According to ωB97M-V//ωB97X-D3(BJ), the gas-phase dissociation AlF(NH2)⁺ → Al(NH2) + F⁺ (remark: not checked against measurements) has an energy of dissociation at 0 K of 14.70 eV.

At the ωB97M-V//ωB97X-D3(BJ) level, the gas-phase dissociation GaMe2(CH2tBu)⁻ → GaMe2 + CH2tBu⁻ (remark: not checked against measurements; the ion is at best metastable) shows an energy of dissociation at 0 K of 2.90 eV.